First-principles data

* Si(001)-(2×1) surface terminated with hydrogen except at the reaction site, band of the Ge-Si stretch of SiH3 bonded to Ge (mixed with the motion of the slab's own bonds; one mode per cell) at the reacting site after the step SiH3Cl(g) → SiH3* + Cl* (at the two atoms of one dimer (bare Ge and bare Ge)), cell area 2.4 nm²: rev-vdW-DF2 (remark: the product may have lower forms) harmonic vibrational frequency 336 cm-1